r²SCAN on HSE06 geometries gives the Ta-Ba pair (Ta(Hf)–Ba(Hf)) in monoclinic hafnium oxide (charge -2, spin 1/2, about C1 symmetry, nucleus: O with 1 Hf at 1.99 Å, 1 Ta at 1.99 Å and 1 Ba at 2.55 Å, 1.99 Å from the atom with the most spin) (remark: in a test radical the isotropic part was over 25% off the all-electron value) an isotropic hyperfine interaction with the oxygen-17 nucleus of 1.46 MHz and an axial component of the ¹⁷O hyperfine tensor, (A∥ − A_iso)/2 of -3.33 MHz.
PBE0-D3(BJ)//ωB97X-D3(BJ) predicts that the gas-phase dissociative electron attachment e⁻ + ZrCl3(hfac) → ZrCl3⁻ + hfac (hfac: hexafluoroacetylacetonato) (remark: not checked against measurements; a ground state's spin is unsure) has a reaction threshold energy from thermochemistry at 0 K of 3.72 eV.
RPBE//rev-vdW-DF2 gives the reaction NiCp(NO)* → Ni(Cp)* + NO* on Ni-terminated δ-Ni2Si(100) (axes b < a < c) precovered with 5.7 CH3 per nm² (1.05 nm² cell) (remark: the layer rearranges into a higher form than its reference, and a lower one may exist; DFT didn't follow the whole path; it binds differently on the clean surface) a difference in gas-referenced transition-state energy between the covered and clean surfaces (covered − clean) of 1.85 eV.
r²SCAN+rVV10 gives a free-standing (-111) film of 6 cation layers cut from monoclinic (P21/c) Hf0.5Zr0.5O2 (Hf and Zr in alternate planes, 2×1 cell, bare, doped with 2 La for Hf and 1 O vacancy per 88 Å² cell, dopants in the middle layers) (remark: not checked against measurements) a dopant-induced mean bond-vector change of cation layer 1 (counted from each surface and averaged over both faces) of 0.01 Å, a dopant-induced mean bond-vector change of cation layer 2 (counted from each surface and averaged over both faces) of 0.06 Å and a dopant-induced mean bond-vector change of cation layer 3 (counted from each surface and averaged over both faces) of 0.21 Å.
r²SCAN gives a regular Si–Si bond with a single additional S atom, near the SiO₂/Si-strained Si₀.₅Ge₀.₅(001) interface (1.6 Å into the Si0.5Ge0.5 from interface 1) (remark: one site in one model; not checked against measurements) a binding energy with respect to atomic S (positive = exothermic binding), q = 0 → 0 of 3.71 eV, a S BE w.r.t. isolated atom (Fermi level at Si₀.₅Ge₀.₅ VB maximum, positive = bound) of 3.71 eV, a S binding energy relative to the gas-phase atom (positive when bound, EF midway between the VBM and CBM of Si₀.₅Ge₀.₅) of 3.71 eV and an energy released on binding a free S atom with the Fermi level at the bottom of the Si₀.₅Ge₀.₅ conduction band of 3.71 eV.
PBE0-D3(BJ)/SMD//B3LYP-D4 with no outer waters gives the aqueous equilibrium [TiO(OH)4]²⁻ + C6H6O3 ⇌ [TiO(C6H5O3)(OH)3]²⁻ + H2O (ligand, in any protonation state: maltolate) (remark: not checked against measurements, and ωB97M-V/SMD's mean absolute error on binding constants is 9.3 log units) a log10(Keq) at T = 25 °C of 5.2.
r²SCAN+rVV10 gives the etch reaction ScF3(s) + 2 H2O(g) → ScF(OH)2(g) + 2 HF(g) of bulk solid phase of ScF₃ [Pm-3m] an overall ΔE per removed atom of 5.00 eV.
r²SCAN+rVV10//rev-vdW-DF2 gives the surface reaction SiHCl₃(ads) → SiCl₃(ads) + H(ads) on Co/Si-terminated CoSi(100) initially covered with 8.5 Cl adatoms per nm² (1.17 nm² cell) (remark: the same calculation in rev-vdW-DF2 missed its lab check on clean surfaces' barriers; the layer rearranges into a higher form than its reference, and a lower one may exist; any barrier to entering the layer is left out; the slab's lower magnetic state isn't used) an Ea,app (from the gas-phase reactant) of 1.48 eV.
CCSD(T)//ωB97X-D3(BJ) predicts that the gas-phase dissociative ionization e⁻ + GeF4(PH3) → GeF3(PH3)⁺ + F + 2 e⁻ (remark: not checked against measurements) has a reaction threshold energy from thermochemistry at 0 K of 12.22 eV.
r²SCAN-D4//ωB97X-D3(BJ) gives the gas-phase dissociative electron attachment e⁻ + TeMePh → TeMe⁻ + Ph (remark: not checked against measurements) a reaction threshold energy from thermochemistry at 0 K of 0.88 eV.
harmonic transition-state theory on r²SCAN+rVV10//rev-vdW-DF2 predicts that the reaction MoO2(acac)2* → MoO(acac)2* + O* on Mo(321) precovered with 5.4 CH3 per nm² (1.67 nm² cell, acac: acetylacetonate) (remark: the same calculation in rev-vdW-DF2 missed its lab check on clean surfaces' barriers; the layer rearranges into a higher form than its reference, and a lower one may exist; the barrier may be far too high, as the path may not begin at the reactant's lowest pose; the search may have missed a lower arrangement of the layer; may be too fast, as any rise to the separated fragments isn't counted) has a base-10 logarithm of the forward reaction rate constant in s⁻¹ at 200 °C of -4.8, a base-10 logarithm of the forward reaction rate constant in s⁻¹ at 300 °C of -1.6 and a base-10 logarithm of the forward reaction rate constant in s⁻¹ at 400 °C of 0.7.
PBEsol on HSE06 geometries gives Sn on Hf's site in HfSiO4 [I41/amd] (charge -1, spin 1/2, about D2d symmetry, nucleus: Hf with 8 O at 2.08 to 2.27 Å, 6.59 Å from the atom with the most spin, mean of 4 alike) (remark: this charge is never the stable one) a N↑ − N↓ in the atom's Voronoi cell of 0.002 electrons.